| crystal | case | method | remark | result |
|---|---|---|---|---|
| W on Ga's site with added H near the interface of amorphous Al2O3 on amorphous InGa3Zn2O8 | 6.3 Å into the amorphous InGa3Zn2O8 from interface 1 | HSE06 | one site in one model; this method missed its lab check | isotropic W-183 hyperfine coupling of the atom with the most spin (charge state +3) -169.3 MHz |
| Se vacancy with added 2 H near the interface of amorphous HfO2 on monolayer WSe2 | within 1L WSe₂, 1.6 Å away from interface no. 1 | HSE06+D3(BJ) | one site in one model; this method missed its lab check | isotropic W-183 hyperfine coupling of the atom with the most spin (charge state -1) -36.6 MHz |